DFT results

| Formula | Case | Method | Remark | Isotropic ²⁷Al hyperfine coupling a [MHz] | Axial ²⁷Al hyperfine coupling b (A∥ = a + 2b) [MHz] |
|---|---|---|---|---|---|
| w-aluminum nitride | substitutional Au on the Al site, charge +2, spin 1, about C3v symmetry, nucleus: Al with 4 N at 1.86 to 1.92 Å, 1.92 Å from the atom with the most spin, mean of 3 alike | r²SCAN on HSE06 geometries | the isotropic part lacks core polarization | -6.14 | 0.20 |